DFT results

formula, space group, case, functional, remark, result
CrTiHfN3, P3m1, "(11-20) surface, 7.7 Å film", HSE03, not the ground state, calculated band-gap energy 0.00 eV
wurtzite Si0.5Ge0.5, -, -, GFN1-xTB (tight binding), -, Voigt–Reuss–Hill shear modulus 38.17 GPa; polycrystalline Young's modulus (Hill) 98.03 GPa; elastic tensor component C11 133.3 GPa; elastic tensor component C12 52.18 GPa; elastic tensor component C13 39.82 GPa; elastic tensor component C33 150.7 GPa
InGa3Al2N6, No. 157, "neutral missing N atom (v(N)) (next to 2 Al, 1 Ga and 1 In), 36-atom host supercell", DFT-PBEsol, doubtful: the cell isn't fully relaxed, M_tot per cell 0.397 μB; maximum atom-resolved spin moment 0.027 μB
MgCd4S3Te2, I-4m2, "(100) surface, 8.6 Å film", HSE12s, -, E_vac − E_VBM 5.93 eV
ordered Ga0.5Al0.5Te0.125Se0.875, No. 156, "neutral missing Se atom (v(Se)) (site 7 of 7), 48-atom simulation cell, with respect to the elemental phases", DFT (LDA), doubtful: it includes the strain energy of another functional's geometry, E_form 3.15 eV
orthorhombic YInO3, -, "In-site Hg (Hg(In)), 1/8 substitution", r²SCAN+D3(BJ), -, substitution energy E_sub 5.15 eV
(10-10) GaAl2As3 surface, No. 186, film thickness 10.4 Å, EV93, -, E_vac − E_CBM 3.43 eV
HfCl2Br2, No. 13, "Br-site Te (Te(Br)), 1/12 substitution", rVV10, -, M_tot per cell 1 μB; maximum atom-resolved spin moment 0.470 μB
InGa4AlSb6, No. 6, "neutral Al-on-Sb antisite (Al(Sb)) (site 5 of 6), 24-atom simulation cell, with respect to the elemental phases", DFT (r2SCAN), -, E_form 1.62 eV
CuBr2, No. 12, "isolated sheet, 3 monolayers", DFT (LDA), -, cleavage energy 0.30 J m-2
(100) V5Al surface, No. 65, film thickness 6.4 Å, hybrid DFT (HSE06), -, calculated band-gap energy 0.00 eV
SrBiAs, No. 15, -, rev-vdW-DF2, doubtful, DOS within ~0.4 eV of E_F 0.329 states/eV per atom
YNi2SiP, I4mm, -, v2-sregTM, -, DOS within ~0.4 eV of E_F 0.484 states/eV per atom
CaCu2In, No. 51, -, PBEsol+D3(BJ), -, DOS within ~0.2 eV of E_F 0.425 states/eV per atom
Nb2CrFe3, No. 166, -, HSE12s, doubtful: it relaxed to a cell whose proportions differ from the given one's by over 8%, DOS within ~0.4 eV of E_F 0.703 states/eV per atom
Sc2PBi, No. 166, -, DFT-PBEsol, -, calculated band-gap energy 0.00 eV